Compound; Space group; Case; observed; Method; Remark; Result
Fe2Co; P-3m1; +2.4% biaxial strain in the (0001) plane; -; vdW-DF2; -; magnetic moment 2.30 μB/atom
1T-HfSe₂; P3̄m1, No. 164; -; -; rev-vdW-DF2; -; bulk modulus 35 GPa
C₅H₅Cl₃Ti; P2₁/m, No. 11; -; -; HSE06+D3(BJ); doubtful; hole mass (harmonic mean over directions) 3.859 m_e
As₂SSe₂; R3̄m, No. 166; at 4 GPa; As2SSe2 (amorphous) at ambient pressure: optical gap = 1.94 eV; N12-SX; -; calculated band gap 0.56 eV
gray As; -; +1.2% biaxial strain in the (0001) plane; -; r2SCAN+D3(BJ); -; lowest optical phonon at the zone centre (negative if imaginary) 174.4 cm⁻¹
BeCd₄Se₅; I4̄, No. 82; -; -; r²SCAN; -; formation energy -0.77 eV/atom
Ag6AsPS6; R3; at 0.5 GPa; -; r²SCAN; -; volume 21.1 Å³/atom
Nb₄Mn₄Ni₄Tl₃Ga; P4̄3m, No. 215; -; -; TM; not the ground state; "density of states within about 0.4 eV of the Fermi level 1.104 states/eV per atom; spin polarisation near the Fermi level -28.74 %; largest spin moment on one atom 2.219 μB"
Fe₂Co₂Sn; R3̄m, No. 166; -; -; PET-OMat-S (machine-learned potential); -; bulk modulus 152 GPa
InAl₆P₂As₅; Imm2, No. 44; on the lattice of GaAl6P2As5; -; HSE; -; calculated smallest direct gap 1.957 eV
FeCoNi₂; I4/mmm, No. 139; -; -; r²SCAN; -; formation energy -0.11 eV/atom
LaReIn₅; P4/mmm, No. 123; -; -; MACE-MPA-0 (machine-learned potential); -; volume 25.2 Å³/atom